First-principles data

Na2LiGaI4 (space group I4/mmm)
functional: DFT-HSE06
remark: doubtful: it includes the strain energy of another functional's geometry
energy of mixing from Na3GaI4 and Li3GaI4 in the I4/mmm structure: 2.929 meV/atom